reaction Ru(cymene)(chd)* → Ru(cyclo[CH2CHCHCHCHCH])(cymene)* + H* on Ru(0001) precovered with 3.8 NH per nm², 1.59 nm² cell, chd: 1,3-cyclohexadiene, cymene: p-cymene by optB88-vdW//rev-vdW-DF2 (remark: the same calculation in rev-vdW-DF2 missed its lab check on clean surfaces' barriers) => energy barrier for the surface reaction from the adsorbed initial state 1.15 eV
decomposition of surface-bound Mo(CH3C(CH2)(CH3)N)((CH3)3CN) to adsorbed Mo((CH3)3CN) and CH3C(CH2)(CH3)N fragments on the molybdenum (111) surface by optB88-vdW//rev-vdW-DF2 (remark: the same calculation in rev-vdW-DF2 missed its lab check) => energy barrier for the surface reaction from the adsorbed initial state 1.26 eV
*CH2CHCO → *CHCHCO + *H over Rh(111) by optB88-vdW//rev-vdW-DF2 (remark: the same calculation in rev-vdW-DF2 missed its lab check) => energy barrier for the surface reaction from the adsorbed initial state 0.65 eV